Simulation summary

Within r2SCAN, an In atom (bonded to 5 O; to 6 O without the defect; 2.36 Å from the defect) at an O vacancy (charge 0; the missing O was bonded to 2 In and 2 Zn; nearest metals Zn at 1.4 Å, Zn at 1.5 Å, In at 2.4 Å, In at 2.6 Å and Zn at 3.6 Å) in amorphous In-Ga-Zn-O (In:Ga:Zn = 3:1:1) (remark: not checked against measurements; a learned potential made the glass; with the core hole its sign may differ) is found to have an initial-state In 1s core-level shift (CLS) from the mean In binding energy in the defect-free film of 0.20 eV and an initial-state In 1s core-level shift (CLS) from the same atom's binding energy in the pristine structure of 0.35 eV. Within r2SCAN, an In atom (bonded to 6 O; 2.65 Å from the defect) at interstitial H (charge +1; as a hydroxyl; nearest metals Ga at 2.4 Å, Ga at 2.6 Å, Ga at 2.6 Å, In at 2.6 Å and In at 2.9 Å) in amorphous In-Ga-Zn-O (In:Ga:Zn = 3:2:1) (remark: not checked against measurements; a learned potential made the glass; without the cell's charged background, about 0.2 eV higher per unit of positive charge; with the core hole its sign may differ) is found to have an initial-state In 1s core-level shift (CLS) from the mean In binding energy in the defect-free film of 0.55 eV and an initial-state In 1s core-level shift (CLS) from the same atom's binding energy in the pristine structure of 0.23 eV. An In atom (bonded to 6 O; 2.83 Å from the defect) at two interstitial H from a split H2 (charge 0; as one H on metal and a hydroxyl; the metals nearest to either H are In at 1.8 Å, Zn at 2.3 Å, In at 2.6 Å, In at 2.8 Å and In at 3.2 Å) in In-Zn-O in the amorphous phase (In:Zn at. ratio 5:1) was studied in r2SCAN (remark: not checked against measurements; a learned potential made the glass; with the core hole its sign may differ), where its initial-state In 1s core-level shift (CLS) from the mean In binding energy in the defect-free film equals 0.00 eV and its initial-state In 1s core-level shift (CLS) from the same atom's binding energy in the pristine structure equals 0.18 eV. An In atom (bonded to 6 O; 3.63 Å from the defect) at interstitial H (charge -1; as H on metal; nearest metals Zn at 2.0 Å, In at 2.0 Å, Zn at 2.0 Å, Zn at 2.3 Å and Zn at 3.1 Å) in In-Zn-O in the amorphous phase (In:Zn at. ratio 2:1) was studied in r2SCAN (remark: not checked against measurements; a learned potential made the glass; it may ionize in a larger cell; usually not the lowest form at this charge; without the cell's charged background, about 0.2 eV higher per unit of positive charge; with the core hole its sign may differ), where its initial-state In 1s core-level shift (CLS) from the mean In binding energy in the defect-free film equals -0.78 eV and its initial-state In 1s core-level shift (CLS) from the same atom's binding energy in the pristine structure equals -0.11 eV.